formula & case & theory & remark & activation energy of the defect's diffusivity (charge +2, 100 to 400 °C) [eV] & log10 of the diffusivity's Arrhenius prefactor in cm²/s (charge +2, 100 to 400 °C) \\
\hline
O-site vacancy in the amorphous phase of In$_2$O$_3$ & sample #6, 180 atoms & HSE06 + transition-state theory with r2SCAN prefactors & a learned potential made the glass; not checked against measurements; corrected for the glass's own relaxation & 1.30 & 0.6 \\